With B2GP-PLYP-D3(BJ)//ωB97X-D3(BJ), we obtain for the gas-phase dissociative ionization e⁻ + ZrMeCl2 → ZrCl2⁺ + CH3 + 2 e⁻ (remark: not checked against measurements) a thermochemical threshold energy at 0 K of 10.35 eV.

Calculations on the gas-phase dissociative electron attachment e⁻ + ZrCpBr2 → ZrBr2 + Cp⁻ with ωB97M-V//ωB97X-D3(BJ) (remark: not checked against measurements) yield a thermochemical threshold energy at 0 K of 3.03 eV.

With PBE0-D3(BJ)//ωB97X-D3(BJ), we obtain for the gas-phase dissociative ionization e⁻ + GeH3(NEt2) → GeH3 + NEt2⁺ (rearranged) + 2 e⁻ (remark: not checked against measurements) a thermochemical threshold energy at 0 K of 7.97 eV.

Calculations on the gas-phase dissociative ionization e⁻ + MoO2Cl(OtBu) → MoO2Cl⁺ + OtBu + 2 e⁻ with ωB97M-V//ωB97X-D3(BJ) (remark: not checked against measurements) yield a thermochemical threshold energy at 0 K of 13.70 eV.

With B2GP-PLYP-D3(BJ)//ωB97X-D3(BJ), we obtain for the gas-phase dissociative electron attachment e⁻ + Rh(C5Me5)(CO) → Rh(CO)⁻ + C5Me5 (remark: not checked against measurements; a ground state's spin is unsure) a thermochemical threshold energy at 0 K of 1.72 eV.

With PBE0-D3(BJ)//ωB97X-D3(BJ), we obtain for electron-impact ion-pair formation from gas-phase AlH2Cl giving AlH2⁺ and Cl⁻ (remark: not checked against measurements) a thermochemical threshold energy at 0 K of 8.70 eV.

With PBE0-D3(BJ)//ωB97X-D3(BJ), we obtain for gas-phase PF3⁺ formation via e⁻ + Pt(CO)2(PF3) → Pt(CO)2 + PF3⁺ + 2e⁻ (remark: not checked against measurements) a thermochemical threshold energy at 0 K of 12.31 eV.

Calculations on the gas-phase ion-pair formation e⁻ + GeHMeCl2 → GeHCl2⁻ + CH3⁺ + e⁻ with PBE0-D3(BJ)//ωB97X-D3(BJ) (remark: not checked against measurements) yield a thermochemical threshold energy at 0 K of 10.35 eV.

With r2SCAN-D4//ωB97X-D3(BJ), we obtain for the gas-phase dissociative electron attachment e⁻ + GaMe2(NC4H8) → GaMe2 + NC4H8⁻ (ligand: pyrrolidino) (remark: not checked against measurements) a thermochemical threshold energy at 0 K of 2.66 eV.

Calculations on the gas-phase dissociative ionization e⁻ + FeI2(CO)3 → FeI(CO)3 + I⁺ + 2 e⁻ with B2GP-PLYP-D3(BJ)//ωB97X-D3(BJ) (remark: not checked against measurements; includes a large, rough spin-orbit shift; a ground state's spin is unsure) yield a thermochemical threshold energy at 0 K of 11.14 eV.

With ωB97M-V//ωB97X-D3(BJ), we obtain for dissociative electron attachment to gas-phase TeO producing Te⁻ and O (remark: not checked against measurements) a thermochemical threshold energy at 0 K of 1.66 eV.

With r2SCAN-D4//ωB97X-D3(BJ), we obtain for the dissociative attachment process e + SbHBr → H + SbBr⁻ in the gas phase (remark: not checked against measurements) a thermochemical threshold energy at 0 K of 0.96 eV.

With CCSD(T)//ωB97X-D3(BJ), we obtain for the gas-phase dissociative electron attachment e⁻ + ZnH(OEt) → ZnH + OEt⁻ (remark: not checked against measurements) a thermochemical threshold energy at 0 K of 2.28 eV.

With r2SCAN-D4//ωB97X-D3(BJ), we obtain for the gas-phase ion-pair formation e⁻ + AlMe2(StBu) → AlMe(StBu)⁺ + CH3⁻ + e⁻ (remark: not checked against measurements) a thermochemical threshold energy at 0 K of 9.39 eV.

Calculations on dissociative electron attachment to gas-phase SbHCl2 yielding Cl⁻ and SbHCl with ωB97M-V//ωB97X-D3(BJ) (remark: not checked against measurements) yield a thermochemical threshold energy at 0 K of -0.31 eV.

With ωB97M-V//ωB97X-D3(BJ), we obtain for the gas-phase dissociative ionization e⁻ + AlHF2 → AlF2⁺ + H + 2 e⁻ (remark: not checked against measurements) a thermochemical threshold energy at 0 K of 12.28 eV.

Calculations on the gas-phase dissociative electron attachment e⁻ + PtO3 → PtO2 + O⁻ with r2SCAN-D4//ωB97X-D3(BJ) (remark: not checked against measurements) yield a thermochemical threshold energy at 0 K of 1.62 eV.

With ωB97M-V//ωB97X-D3(BJ), we obtain for the gas-phase dissociative ionization e⁻ + PO2I → POI + O⁺ + 2 e⁻ (remark: not checked against measurements) a thermochemical threshold energy at 0 K of 18.75 eV.

With PBE0-D3(BJ)//ωB97X-D3(BJ), we obtain for the gas-phase dissociative electron attachment e⁻ + Ti(NMe2)(OH)2 → Ti(OH)2 + NMe2⁻ (remark: not checked against measurements) a thermochemical threshold energy at 0 K of 3.03 eV.

Calculations on the dissociative (e,2e) reaction of gas-phase AgCl(CO) leading to neutral Ag(CO) and the Cl⁺ ion with PBE0-D3(BJ)//ωB97X-D3(BJ) (remark: not checked against measurements) yield a thermochemical threshold energy at 0 K of 17.15 eV.

With CCSD(T)//ωB97X-D3(BJ), we obtain for the gas-phase dipolar dissociation e⁻ + CH3CF2 → CF2⁻ + CH3⁺ + e⁻ (parent molecule: 1,1-difluoroethyl radical) (remark: not checked against measurements) a thermochemical threshold energy at 0 K of 12.15 eV.

Calculations on the gas-phase dissociative electron attachment e⁻ + BCl2I → BClI⁻ + Cl with ωB97M-V//ωB97X-D3(BJ) (remark: not checked against measurements) yield a thermochemical threshold energy at 0 K of 3.34 eV.

With ωB97M-V//ωB97X-D3(BJ), we obtain for the gas-phase dissociative electron attachment e⁻ + MoCl5(SMe2) → MoCl4(SMe2) + Cl⁻ (remark: not checked against measurements) a thermochemical threshold energy at 0 K of -2.05 eV.

Calculations on the dissociative (e,2e) reaction of gas-phase NbO2Cl leading to neutral NbOCl and the O⁺ ion with PBE0-D3(BJ)//ωB97X-D3(BJ) (remark: not checked against measurements) yield a thermochemical threshold energy at 0 K of 20.35 eV.

Calculations on the gas-phase dissociative electron attachment e⁻ + TaCl4(acac) → TaCl4⁻ + acac (acac: acetylacetonato) with ωB97M-V//ωB97X-D3(BJ) (remark: not checked against measurements; a ground state's spin is unsure) yield a thermochemical threshold energy at 0 K of 2.32 eV.

Calculations on the dissociative (e,2e) reaction of gas-phase InH3(C2H4) leading to neutral InH2(C2H4) and the H⁺ ion with r2SCAN-D4//ωB97X-D3(BJ) (remark: not checked against measurements) yield a thermochemical threshold energy at 0 K of 16.41 eV.

Calculations on the gas-phase dissociative electron attachment e⁻ + MoO(acac) → Mo(acac)⁻ + O (acac: acetylacetonato) with PBE0-D3(BJ)//ωB97X-D3(BJ) (remark: not checked against measurements; a ground state's spin is unsure) yield a thermochemical threshold energy at 0 K of 6.12 eV.

With CCSD(T)//ωB97X-D3(BJ), we obtain for the gas-phase dissociative electron attachment e⁻ + NHtBu → NtBu + H⁻ (parent molecule: tert-butylaminyl radical) (remark: not checked against measurements) a thermochemical threshold energy at 0 K of 2.92 eV.

With ωB97M-V//ωB97X-D3(BJ), we obtain for the gas-phase dissociative electron attachment e⁻ + Ta(NEtMe)2 → Ta(NEtMe) + NEtMe⁻ (remark: not checked against measurements) a thermochemical threshold energy at 0 K of 3.35 eV.

With B2GP-PLYP-D3(BJ)//ωB97X-D3(BJ), we obtain for the gas-phase dissociative electron attachment e⁻ + Ga(allyl)2 → Ga(allyl) + allyl⁻ (remark: not checked against measurements) a thermochemical threshold energy at 0 K of 0.17 eV.

With ωB97M-V//ωB97X-D3(BJ), we obtain for the gas-phase dissociative ionization e⁻ + SnMe3(CF3) → SnMe2(CF3) + CH3⁺ + 2 e⁻ (remark: not checked against measurements) a thermochemical threshold energy at 0 K of 12.75 eV.

Calculations on dissociative electron capture by gaseous W(CO)4(NH3) to form the W(CO)3(NH3)⁻ anion and neutral CO with r2SCAN-D4//ωB97X-D3(BJ) (remark: not checked against measurements) yield a thermochemical threshold energy at 0 K of 0.94 eV.